Computed values

We ran LDA on MnP-type PtGe [Pnma] (+4.5% shear strain between [001] and [010]) and found that its density of states N(E) averaged over approximately EF ± 0.2 eV is 0.260 states/eV per atom, its E(ε) − E(0) is 7.910 meV per atom and its shearing stress (τ) is 3.503 GPa.